Crystal  Symmetry  Method  Magnetization M [μB/atom]
BeF2  P1  r²SCAN+rVV10  0.0
CuC6N4H8  Fdd2  r²SCAN  0.0
trigonal InSiTe₃  P3̄1m, no. 162  r²SCAN+rVV10  0.0
post-aragonite SrCO3  Pmmn  r²SCAN  0.0